Li₂Te₃Th in No. 148 by r2SCAN+rVV10 => magnetic moment per atom 0.00 μB/atom
CaO₃Po in No. 62 by DFT-r2SCAN => magnetic moment per atom 0.00 μB/atom
LiPdTe in F-43m by r2SCAN+rVV10 => magnetic moment per atom 0.00 μB/atom
CdNiY in No. 189 by DFT-r2SCAN => magnetic moment per atom 0.00 μB/atom
GeLaRu in No. 63 by DFT-r2SCAN => magnetic moment per atom 0.00 μB/atom
K₁₃MgO₄PTe₆ in No. 166 by DFT-r2SCAN => magnetic moment per atom 0.00 μB/atom
AtHfN in No. 59 by r2SCAN+D4 => magnetic moment per atom 0.00 μB/atom
ordered Cu₃Ga₀.₅Al₀.₅ in No. 123 by DFT-r2SCAN => magnetic moment per atom 0.00 μB/atom
CsPdSi in No. 12 by r2SCAN+rVV10 => magnetic moment per atom 0.00 μB/atom
neodymium oxytelluride in No. 139 by r2SCAN+rVV10 (remark: 4f moments left out) => magnetic moment per atom 0.00 μB/atom
CsLiO₄Sc₂ in No. 160 by DFT-r2SCAN => magnetic moment per atom 0.00 μB/atom
NaBaAl4O6N in F-43m by DFT-r2SCAN => magnetic moment per atom 0.00 μB/atom